4H-SiC (P63mc) with Tl on 6.25% of the Si sites (3.0×10²¹ cm⁻³), periodic array of neutral dopants, site beside 4 C (hexagonal), at the undoped r2SCAN lattice, site symmetry 3m, no spin-orbit coupling by LAK on r²SCAN geometries (remark: not checked against measurements; another form is close in energy, and other methods may prefer it; its carriers are neither clearly free nor bound; the valence band edge is ill-defined) -> calculated mean energy of the second-lowest minority-spin impurity band in the gap (above the valence band edge) 0.67 eV, calculated bottom of the second-lowest minority-spin impurity band in the gap (above the valence band edge) 0.05 eV, calculated top of the second-lowest minority-spin impurity band in the gap (above the valence band edge) 1.07 eV, filling of the second-lowest minority-spin impurity band in the gap 37 %, share on Tl of the second-lowest minority-spin impurity band in the gap 22 %, share on Tl's neighbors of the second-lowest minority-spin impurity band in the gap 55 %